First-principles data

Formula & Symmetry & System & Functional & Average DOS within approximately ±0.4 eV of the Fermi level [states/eV per atom] \\
\hline
Au$_{4}$In$_{2}$Sb & P2$_{1}$/m, #11 & - & TM & 0.410 \\
La$_{8}$IrPt$_{5}$ & I$\bar{4}$, #82 & neutral Ir on the Pt site (Ir$_\text{Pt}$) (site 2 of 2), 28 atoms per supercell & HSE06 & 0.662 \\
LaNi3Zn2 & Cmcm & - & r²SCAN & 0.702 \\
CaCu$_{2}$AlS$_{4}$ & I$\bar{4}$2m, #121 & - & r2SCAN+D3(BJ)-ATM & 0.345 \\